{"compound": "reduced-density amorphous InGaZnO4 (ρ = 5.53 g cm⁻³)", "system": "In atom (bonded to 5 O; 3.95 Å from the defect) at an O vacancy (charge +2; the missing O was bonded to 1 In, 1 Ga and 1 Zn; nearest metals Ga at 1.8 Å, Zn at 1.8 Å, In at 2.2 Å, Zn at 2.8 Å and Zn at 3.3 Å)", "method": "DFT-r2SCAN", "remark": "such values missed their lab check, which had only other elements; a learned potential made the glass; the sign means little, as η is near 1", "indium-115 quadrupolar coupling C_Q [MHz]": 267, "electric field gradient asymmetry parameter": 0.97}